Computed values

At the DD-RSH-CAM level, a Pt-on-Al substitution in Al1 Sb1 shows a closest platinum–antimony distance, charge state +1 of 2.58 angstrom, an off-center distance of the Pt dopant, charge state +1 of 0.20 angstrom, a closest platinum–antimony distance, charge state 0 of 2.59 angstrom, an off-center distance of the Pt dopant, charge state 0 of 0.16 angstrom, a closest platinum–antimony distance, charge state -1 of 2.58 angstrom and an off-center distance of the Pt dopant, charge state -1 of 0.06 angstrom.